Simulation summary

According to MS1, neutral He_{i} in Ba2ZrS2Te2 (#139) (35-atom cell, μi = μi(pure element)) (remark: doubtful: it includes the strain energy of another functional's geometry) has a formation energy E_f of 0.6 eV.

According to r²SCAN+rVV10, neutral Co_{Al} in Hf3RhCoCuAl3 (#174) (27-atom cell, μi = μi(pure element)) (remark: doubtful: it includes the strain energy of another functional's geometry) has a formation energy E_f of 1.1 eV.